Simulation summary

Within r2SCAN, Fe$_2$PtW (space group #119) is found to have an interband ε2 (3 eV) of 30 and an interband ε2 (5 eV) of 9.0.

Within r2SCAN, BiHf$_3$ (space group #63) is found to have an interband ε2 (3 eV) of 17 and an interband ε2 (5 eV) of 10.

Within r2SCAN, Ga$_2$IrRuSr (space group #119) is found to have an interband ε2 (3 eV) of 12 and an interband ε2 (5 eV) of 6.0.

Within r2SCAN, Mo$_5$W$_2$ (space group #166) is found to have an interband ε2 (3 eV) of 24 and an interband ε2 (5 eV) of 28.